Computed values

Cu3GeS4 (space group I-42m, #121) (slab: large) was studied in RPBE (remark: −0.28 eV and +0.02 eV on other faces), where its COOH adsorption energy minus HCOO adsorption energy using the RPBE functional equals 0.07 eV.